Calculated properties

formula & space group & system & functional & remark & N↑ − N↓ summed over all As atoms [electrons] & N↑ − N↓ summed over all Au atoms [electrons] & N↑ − N↓ summed over all Ga atoms [electrons] \\
\hline
zinc-blende GaAs & F-43m & Au on Ga's site, charge 0, spin 1, about C3v symmetry & r2SCAN on HSE06 geometries & the ground state is unsure; sensitive to the k-mesh & 1.45 & 0.32 & 0.24 \\